PBEsol gives Ti₆AgGe (P6̄m2) a theoretical band gap of 0.00 eV.

MACE-MPA-0 (machine-learned potential) gives MgTaCo₂ (P4/mmm) a bulk modulus of 123 GPa.

HSE06 predicts that BaSr2As2 (P-3m1) has a lowest optical phonon at the zone centre (negative if imaginary) of 66.87 cm⁻¹.

LDA predicts that ordered Si₀.₅Ge₀.₅ (P6̄m2) (+1.2% shear deformation between [0001] and [112̄0]) has an energy relative to the unstrained cell of 0.455 meV/atom and a shear stress of 0.586 GPa.

HSE06 predicts that V₄Pd (Fmmm) has a volume of 13.4 Å³/atom.

PBEsol predicts that ordered AgAlS₀.₅Se₁.₅ (C2) (uniaxial [100] strain of +3.6%) (remark: doubtful) has a static dielectric constant of 9.5.

r2SCAN predicts that Si₅Se₇ (C2/m) (remark: doubtful: it relaxed to a cell whose proportions differ from the given one's by over 8%) has a lowest optical phonon at the zone centre (negative if imaginary) of 26.36 cm⁻¹.

r2SCAN gives LiBaAgVSe₄ (I4̄) a volume of 26.2 Å³/atom.

PBEsol predicts that zinc-blende ZnSe has a formation energy of -0.66 eV/atom. When it is measured, the formation enthalpy is -163.2 kJ/mol (zincblende, 300 K).

HSE06 predicts that Cd5HgSe3Te3 (P3m1) (remark: doubtful: it includes the strain energy of another functional's geometry) has a formation energy of -0.59 eV/atom.

r2SCAN predicts that In₂GaBAs₄ (Pmm2) (remark: without LO-TO splitting) has a highest zone-center phonon frequency of 547 cm-1.

PBEsol predicts that Cd₂MgCaSe₄ (P2/m) has a bulk modulus of 64 GPa.

HSE06 predicts that ordered Hf₀.₅ZrTi₀.₅N (Amm2) (remark: doubtful: it includes the strain energy of another functional's geometry) has a formation energy of -1.31 eV/atom.

r2SCAN predicts that Ta₄ZrNbC₂N₄ (Cm) has a formation energy of -1.05 eV/atom.

TPSS predicts that Ni₂B (I4/mcm) has a density of states within about 0.2 eV of the Fermi level of 0.604 states/eV per atom.

LDA (VWN) gives Hf₆Nb₂CrIn₃ (Cmmm) a density of states within about 0.4 eV of the Fermi level of 0.909 states/eV per atom.

r²SCAN+rVV10 gives Ge3S2Se2Te2 (P3m1) (on the lattice of Hf3S2Se2Te2) a mean distance to the nearest neighbour of 2.628 Å and a mean distance from the Ge site to its first shell of neighbours of 2.627 Å.

PBEsol predicts that GaAlB2N4 (R3m) has a lowest optical phonon at the zone centre (negative if imaginary) of 120.7 cm⁻¹, a mean electronic relative permittivity of 5.123, a mean lattice thermal conductivity at 300 K of 29.29 W/(m K), a lattice thermal conductivity across the c axis at 300 K of 34.60 W/(m K), a mean lattice thermal conductivity at 300 K with a single isotope of each element of 30.26 W/(m K) and a long-wavelength refractive index (mean over directions) of 2.264.

LC-ωPBE predicts that ordered Mg₀.₅Cd₀.₂₅Zn₀.₂₅Se (I4̄2m) has a theoretical band gap of 7.36 eV.

PBEsol+DMFT predicts that CsNbS₂ (P6̄m2) has a largest lasting moment of a d shell in the paramagnet of 0.085 μB and a largest instantaneous moment of a d shell of 1.670 μB.

r2SCAN predicts that BeZnGe₂As₄ (I4̄) has a volume of 21.1 Å³/atom.

HSE06 predicts that monoclinic In₂Ge₂O₇ (+3.6% shear deformation between [100] and [010]) (remark: without LO-TO splitting) has a highest zone-center phonon frequency of 1029 cm-1.

r2SCAN gives NiInSn (I4/mmm) a lowest optical phonon at the zone centre (negative if imaginary) of 65.18 cm⁻¹.

PBEsol gives LiAgMgSiSe3Te (P1) a lowest optical phonon at the zone centre (negative if imaginary) of 40.20 cm⁻¹, a mean electronic relative permittivity of 6.597 and a long-wavelength refractive index (mean over directions) of 2.568.

r2SCAN gives YGaAl3N5 (Imm2) (+1.5% biaxial strain in the (100) plane) a lattice constant a of 3.203 Å, a lattice constant b of 3.278 Å, a lattice constant c of 23.26 Å, a density of 4.211 g/cm³, a mean distance to the nearest neighbour of 1.961 Å and a shortest distance from Y to its first shell of neighbours of 2.216 Å.

r2SCAN predicts that BaAu₂PbTe₄ (I222) (remark: without LO-TO splitting) has a highest zone-center phonon frequency of 179 cm-1.

vdW-DF3-opt1 predicts that LaRh₂B₂O (I4/mmm) has a density of states within about 0.2 eV of the Fermi level of 0.354 states/eV per atom.

PET-OMat-S (machine-learned potential) gives LiAgAl₂TeSe₃ (Cm) a transverse speed of sound in a polycrystal of 2.043 km/s and an elastic Debye temperature of 230.3 K.

r²SCAN+D3(BJ)-ATM gives ordered AlAs₀.₈Sb₀.₂ (Imm2) a formation energy of -0.52 eV/atom.

PBEsol gives SrSiN₂ (I4̄2d) a mean electron effective mass of 1.03 m_e.

HSE06 predicts that Na₂SrSnCl₆ (R3) has a lattice constant a of 7.228 Å, a lattice constant c of 19.13 Å, a density of 2.676 g/cm³ and a mean distance to the nearest neighbour of 2.800 Å.

PBEsol predicts that B2 PdCu (Pm-3m) (at 8 GPa) has a density of states within about 0.2 eV of the Fermi level of 0.965 states/eV per atom and a mean Fermi velocity of 3.168 10⁵ m/s.